We ran GFN1-xTB (tight binding) on GeSi10C (P3m1) (-1% biaxial strain in the (0001) plane) and found that its calculated band gap is 0.00 eV. When HgSe₂Te₂Zn₃ (R3m) is calculated with CAM-B3LYP+SOC, the calculated band gap is 2.42 eV.